DFT results

1. Si, substitutional Co impurity, charge -1, spin 1, about Cs symmetry, nucleus: Si with 4 Si at 2.35 to 2.36 Å, 5.93 Å from the atom with the most spin, mean of 4 alike: DD-PBE0 on HSE06 geometries net spin on the atom (in its Voronoi cell) 0.016 electrons